First-principles data

When one He atom in non-crystalline CaMgSi2O6 (at the migration bottleneck of one glass model, centred 1.92 Å from the nearest atom before gas insertion, tightest contact 2.14 Å from guest He to host Ca) is calculated with r²SCAN+rVV10 (remark: not checked against measurements; a learned potential made the glass; bonds of the glass change; what the saddle joins is unconfirmed; the barrier is only a lower bound for its path), the permeation barrier (highest point on the lowest-barrier path through the glass, relative to the free gas) is 0.87 eV, the migration barrier from the lowest-energy site to the highest saddle point on the most favorable path through the glass is 0.80 eV and the ZPE correction to the permeation barrier is 0.06 eV.
When one HF molecule in SiO2 glass of ordinary density modelled by the bond-switching method (at one cell's bottleneck, in a ring of 7 Si and 7 O atoms, centred 2.45 Å from the nearest atom of the undisturbed glass, closest contact H to O 1.62 Å) is calculated with r²SCAN+rVV10 (remark: not checked against measurements; the glass is a bond-switching model), the permeation barrier (highest point on the lowest-barrier path through the glass, relative to the free gas) is -0.10 eV, the migration barrier from the lowest-energy site to the highest saddle point on the most favorable path through the glass is 0.40 eV and the ZPE correction to the permeation barrier is 0.08 eV.
We ran r²SCAN+rVV10 on one Ne atom in non-crystalline MgAl2O4 (at one cell's bottleneck, in a ring of 2 Al, 2 Mg and 4 O atoms, centred 1.2 Å from the nearest atom of the undisturbed glass, closest contact Ne to Mg 1.93 Å) (remark: not checked against measurements; a learned potential made the glass; bonds of the glass change) and found that its permeation barrier (highest point on the lowest-barrier path through the glass, relative to the free gas) is 2.38 eV, its migration barrier from the lowest-energy site to the highest saddle point on the most favorable path through the glass is 2.12 eV and its ZPE correction to the permeation barrier is 0.05 eV.
We ran rev-vdW-DF2 on r²SCAN+rVV10 geometries on one Kr atom in non-crystalline ZrSiO4 (at one cell's bottleneck, in a ring of 5 Zr, 4 Si and 9 O atoms, centred 1.84 Å from the nearest atom of the undisturbed glass, closest contact Kr to O 2.63 Å) (remark: not checked against measurements; a learned potential made the glass; bonds of the glass change) and found that its permeation barrier (highest point on the lowest-barrier path through the glass, relative to the free gas) is 2.29 eV and its migration barrier from the lowest-energy site to the highest saddle point on the most favorable path through the glass is 1.69 eV.
When one Ar atom in amorphous SiO_x (x = 1.5) in a supercell of composition Si44O66 (at one cell's bottleneck, in a ring of 7 Si and 5 O atoms, centred 2.28 Å from the nearest atom of the undisturbed glass, closest contact Ar to O 2.66 Å) is calculated with rev-vdW-DF2 on r²SCAN+rVV10 geometries (remark: not checked against measurements; the glass is a bond-switching model; the top is approximate, as no saddle converged), the permeation barrier (highest point on the lowest-barrier path through the glass, relative to the free gas) is 1.31 eV and the migration barrier from the lowest-energy site to the highest saddle point on the most favorable path through the glass is 1.50 eV.
When one Kr atom in non-crystalline La2Si2O7 (at the migration bottleneck of one glass model, centred 1.75 Å from the nearest atom before gas insertion, tightest contact 2.71 Å from guest Kr to host O) is calculated with r²SCAN on r²SCAN+rVV10 geometries (remark: not checked against measurements; a learned potential made the glass; bonds of the glass change; what the saddle joins is unconfirmed; one of the path's saddles is unconfirmed, so the barrier may be too low; a lower path may be missing), the permeation barrier (highest point on the lowest-barrier path through the glass, relative to the free gas) is 3.72 eV and the migration barrier from the lowest-energy site to the highest saddle point on the most favorable path through the glass is 2.75 eV.
When one H2 molecule in non-crystalline SnO2 (at one cell's bottleneck, in a ring of 4 Sn and 4 O atoms, centred 1.82 Å from the nearest atom of the undisturbed glass, closest contact H to O 1.87 Å) is calculated with r²SCAN on r²SCAN+rVV10 geometries (remark: not checked against measurements; a learned potential made the glass; bonds of the glass change; for the intact gas, which may also react with the glass), the permeation barrier (highest point on the lowest-barrier path through the glass, relative to the free gas) is 2.08 eV and the migration barrier from the lowest-energy site to the highest saddle point on the most favorable path through the glass is 1.70 eV.
When one triplet O2 molecule in amorphous Nb2O5 is calculated with PBE0-D3(BJ) on r²SCAN+rVV10 geometries (remark: not checked against measurements; a learned potential made the glass; the search can miss sites where the gas takes an electron or reacts; in some cells what the saddle joins is unconfirmed, or the top is approximate, as no saddle converged, or a lower path may be missing), the energy barrier for permeation from the gas phase to the highest saddle point on the most favourable path through the glass, median across 5 simulation cells is 1.66 eV.
When one Ne atom in non-crystalline Ta2O5 (at one cell's bottleneck, in a ring of 5 Ta and 5 O atoms, centred 1.82 Å from the nearest atom of the undisturbed glass, closest contact Ne to O 2.48 Å) is calculated with r²SCAN+rVV10 (remark: not checked against measurements; a learned potential made the glass; the top is approximate, as no saddle converged), the permeation barrier (highest point on the lowest-barrier path through the glass, relative to the free gas) is 0.42 eV, the migration barrier from the lowest-energy site to the highest saddle point on the most favorable path through the glass is 0.56 eV and the ZPE correction to the permeation barrier is 0.03 eV.
We ran rev-vdW-DF2 on r²SCAN+rVV10 geometries on one NH3 molecule in non-crystalline TiSi2O6 (at one cell's bottleneck, in a ring of 5 Ti, 7 Si and 12 O atoms, centred 1.95 Å from the nearest atom of the undisturbed glass, closest contact H to O 2.20 Å) (remark: not checked against measurements; a learned potential made the glass; a lower path may be missing) and found that its permeation barrier (highest point on the lowest-barrier path through the glass, relative to the free gas) is 0.17 eV and its migration barrier from the lowest-energy site to the highest saddle point on the most favorable path through the glass is 1.35 eV.
When one N2 molecule in amorphous TiO2 (at one cell's bottleneck, in a ring of 5 Ti and 5 O atoms, centred 1.59 Å from the nearest atom of the undisturbed glass, closest contact N to O 2.25 Å) is calculated with r²SCAN on r²SCAN+rVV10 geometries (remark: not checked against measurements; a learned potential made the glass; bonds of the glass change), the permeation barrier (highest point on the lowest-barrier path through the glass, relative to the free gas) is 3.57 eV and the migration barrier from the lowest-energy site to the highest saddle point on the most favorable path through the glass is 2.89 eV.
We ran r²SCAN+rVV10 on one H2 molecule in non-crystalline GeSe (at one cell's bottleneck, in a ring of 9 Ge and 4 Se atoms, centred 1.89 Å from the nearest atom of the undisturbed glass, closest contact H to Ge 2.56 Å) (remark: not checked against measurements; a learned potential made the glass; a lower path may be missing) and found that its permeation barrier (highest point on the lowest-barrier path through the glass, relative to the free gas) is 0.83 eV, its migration barrier from the lowest-energy site to the highest saddle point on the most favorable path through the glass is 0.81 eV and its ZPE correction to the permeation barrier is 0.08 eV.
We ran PBE0-D3(BJ) on r²SCAN+rVV10 geometries on one triplet O2 molecule in borosilicate glass with four B to 15 Si (modelled as Si30B8O72) (at one cell's bottleneck, in a ring of 8 Si, 2 B and 10 O atoms, centred 1.85 Å from the nearest atom of the undisturbed glass, closest contact O to O 2.44 Å) (remark: not checked against measurements; the glass is a bond-switching model; the search can miss sites where the gas takes an electron or reacts) and found that its permeation barrier (highest point on the lowest-barrier path through the glass, relative to the free gas) is 0.94 eV and its migration barrier from the lowest-energy site to the highest saddle point on the most favorable path through the glass is 1.16 eV.
When one H2O molecule in non-crystalline GeO2 (at the migration bottleneck of one glass model, centred 2.72 Å from the nearest atom before gas insertion, tightest contact 1.99 Å from guest H to host O) is calculated with rev-vdW-DF2 on r²SCAN+rVV10 geometries (remark: not checked against measurements; a learned potential made the glass; what the saddle joins is unconfirmed; one of the path's saddles is unconfirmed, so the barrier may be too low; a lower path may be missing), the permeation barrier (highest point on the lowest-barrier path through the glass, relative to the free gas) is -0.23 eV and the migration barrier from the lowest-energy site to the highest saddle point on the most favorable path through the glass is 0.66 eV.
We ran PBE0-D3(BJ) on r²SCAN+rVV10 geometries on one Ne atom in non-crystalline Sc2O3 (at one cell's bottleneck, in a ring of 5 Sc and 5 O atoms, centred 1.52 Å from the nearest atom of the undisturbed glass, closest contact Ne to Sc 2.18 Å) (remark: not checked against measurements; a learned potential made the glass; bonds of the glass change; one of the path's saddles is unconfirmed, so the barrier may be too low; a lower path may be missing) and found that its permeation barrier (highest point on the lowest-barrier path through the glass, relative to the free gas) is 3.03 eV and its migration barrier from the lowest-energy site to the highest saddle point on the most favorable path through the glass is 2.54 eV.
We ran rev-vdW-DF2 on r²SCAN+rVV10 geometries on one H2 molecule in non-crystalline Zr2Al2O7 (remark: not checked against measurements; a learned potential made the glass; for the intact gas, which may also react with the glass; in some cells one of the path's saddles is unconfirmed, so the barrier may be too low, or a lower path may be missing, or the gas reacts beyond the saddle, or the gas only turns or shifts at the saddle) and found that its energy barrier for permeation from the gas phase to the highest saddle point on the most favourable path through the glass, median across 5 simulation cells is 2.33 eV and its migration barrier from the lowest-energy site to the highest saddle point on the most favorable path through the glass, median across 5 simulation cells is 2.04 eV.
When one CO2 molecule in non-crystalline As2Se3 (at one cell's bottleneck, in a ring of 9 As and 8 Se atoms, centred 2.72 Å from the nearest atom of the undisturbed glass, closest contact O to As 2.80 Å) is calculated with rev-vdW-DF2 on r²SCAN+rVV10 geometries (remark: not checked against measurements; a learned potential made the glass; a lower path may be missing), the permeation barrier (highest point on the lowest-barrier path through the glass, relative to the free gas) is 0.73 eV and the migration barrier from the lowest-energy site to the highest saddle point on the most favorable path through the glass is 1.11 eV.
We ran rev-vdW-DF2 on r²SCAN+rVV10 geometries on one CO molecule in non-crystalline GeSe2 (at the migration bottleneck of one glass model, centred 1.98 Å from the nearest atom before gas insertion, tightest contact 2.93 Å from guest O to host Se) (remark: not checked against measurements; a learned potential made the glass) and found that its permeation barrier (highest point on the lowest-barrier path through the glass, relative to the free gas) is 0.59 eV and its migration barrier from the lowest-energy site to the highest saddle point on the most favorable path through the glass is 0.79 eV.
We ran rev-vdW-DF2 on r²SCAN+rVV10 geometries on one N2 molecule in non-crystalline WO3 (remark: not checked against measurements; a learned potential made the glass; its cells are open ones, with large voids; in some cells the gas only turns or shifts at the saddle, or a lower path may be missing, or the top is approximate, as no saddle converged, or what the saddle joins is unconfirmed, or the barrier is only a lower bound for its path) and found that its energy barrier for permeation from the gas phase to the highest saddle point on the most favourable path through the glass, median across 3 simulation cells is -0.13 eV.
When one He atom in Si-rich hydrogenated amorphous silicon nitride (a-SiN:H, 13 at.% H, Si52N56H16 supercell) (at one cell's bottleneck, in a ring of 6 Si and 6 N atoms, centred 1.89 Å from the nearest atom of the undisturbed glass, closest contact He to N 2.14 Å) is calculated with r²SCAN+rVV10 (remark: not checked against measurements; the glass is a bond-switching model), the permeation barrier (highest point on the lowest-barrier path through the glass, relative to the free gas) is 1.28 eV, the migration barrier from the lowest-energy site to the highest saddle point on the most favorable path through the glass is 1.24 eV and the ZPE correction to the permeation barrier is 0.08 eV.
We ran r²SCAN on r²SCAN+rVV10 geometries on one Ne atom in non-crystalline ZnSnO3 (remark: not checked against measurements; a learned potential made the glass; in some cells the energy may include a settling of the glass, or the gas only turns or shifts at the saddle) and found that its energy barrier for permeation from the gas phase to the highest saddle point on the most favourable path through the glass, median across 3 simulation cells is 2.28 eV.
When one Ar atom in non-crystalline Na2Si2O5 (at one cell's bottleneck, in a ring of 2 Na, 4 Si and 6 O atoms, centred 2.14 Å from the nearest atom of the undisturbed glass, closest contact Ar to O 2.58 Å) is calculated with PBE0-D3(BJ) on r²SCAN+rVV10 geometries (remark: not checked against measurements; a learned potential made the glass), the permeation barrier (highest point on the lowest-barrier path through the glass, relative to the free gas) is 1.67 eV and the migration barrier from the lowest-energy site to the highest saddle point on the most favorable path through the glass is 1.91 eV.
We ran PBE0-D3(BJ) on r²SCAN+rVV10 geometries on one He atom in hydrogenated amorphous silicon carbide (a-SiC:H, 42 at.% H, Si40C44H60 cell) (at one cell's bottleneck, in a ring of 13 Si and 13 C atoms, centred 1.23 Å from the nearest atom of the undisturbed glass, closest contact He to H 1.78 Å) (remark: not checked against measurements; the glass is a bond-switching model) and found that its permeation barrier (highest point on the lowest-barrier path through the glass, relative to the free gas) is 0.55 eV and its migration barrier from the lowest-energy site to the highest saddle point on the most favorable path through the glass is 0.57 eV.
We ran rev-vdW-DF2 on r²SCAN+rVV10 geometries on one Xe atom in a-Si:H (10% H, H12Si108 cell) (at the migration bottleneck of one glass model, centred 1.38 Å from the nearest atom before gas insertion, tightest contact 2.67 Å from guest Xe to host Si) (remark: not checked against measurements; a learned potential made the glass; bonds of the glass change; what the saddle joins is unconfirmed; the barrier is only a lower bound for its path; another electronic state may be lower; a lower path may be missing) and found that its permeation barrier (highest point on the lowest-barrier path through the glass, relative to the free gas) is 5.92 eV and its migration barrier from the lowest-energy site to the highest saddle point on the most favorable path through the glass is 5.55 eV.